{"compound": "elementary step CH3C(CH2)CH3* + * → CH3C(CH2)CH2* + H* on Mo(110)", "method": "harmonic transition-state theory on rev-vdW-DF2", "remark": "this method missed its lab check on barriers", "log10 of the forward rate constant in s⁻¹ at 200 °C": 9.7, "log10 of the forward rate constant in s⁻¹ at 300 °C": 10.3, "log10 of the forward rate constant in s⁻¹ at 400 °C": 10.7, "log10 of the reverse rate constant in s⁻¹ at 300 °C, per site at unit coverages": 1.8, "log10 of the reaction probability per gas-surface collision at 300 °C": 0.0}
{"compound": "reaction Al(acac)Cl* → AlCl* + acac* on Al-terminated RuAl(100)", "system": "acac: acetylacetonate", "method": "harmonic transition-state theory on rev-vdW-DF2", "remark": "this method missed its lab check on barriers", "log10 of the forward rate constant in s⁻¹ at 200 °C": -4.7, "log10 of the forward rate constant in s⁻¹ at 300 °C": -1.1, "log10 of the forward rate constant in s⁻¹ at 400 °C": 1.4, "log10 of the reverse rate constant in s⁻¹ at 300 °C, per site at unit coverages": 11.9}